DFT results

hybrid DFT (HSE06) run on Al5La5LuNO23Sc3SiY (space group No. 5) finished: net spin moment = 0.0 Bohr magnetons per atom